DFT results

Hf2Ge (space group I4/mcm), As substituting for Ge, 1 in 8 by DFT (r2SCAN) => lattice constant a 6.585 Å, lattice constant c 5.301 Å, mean distance from the doped site to its 10 nearest neighbours 2.792 Å, change in volume per atom -0.195 %
Ca3CuIn3Si2(10-10) surface (space group P-62m), d_slab = 6.2 Å by DFT (LDA) (remark: doubtful: it includes the strain energy of another functional's geometry) => surface energy 1.15 J/m²